{"compound": "Rh", "space_group": "Fm-3m", "system": "diffusion of interstitial F, at the highest-energy saddle point for 3D diffusion, F coordinated by 6 Rh", "method": "r2SCAN", "minimum F-Rh distance [Å]": 2.12, "shortest distance from F to any Rh site of the undistorted host lattice [Å]": 1.84, "jump length λ of the fluorine atom [Å]": 1.65}